Simulation summary

## hexagonal La2O3 (P-3m1), yttrium substitutional on lanthanum adjacent to an interstitial hydrogen atom, charge state +1, C1 symmetry
RPBE at r²SCAN's lattice results
bond length H-O (at the defect): 0.987 Å
distance H···O (to the nearest acceptor that the defect's H faces): 1.907 Å